Computed values

Calculations on a BaCaLa(1 0 0) slab (No. 129) (9.8-Å-thick slab) with HSE06 yield a computed band gap of 0.00 eV.

With r²SCAN, we obtain for a ZrGe2O6(11-20) slab (No. 162) (9.8-Å-thick slab) a surface energy of 1.40 J/m².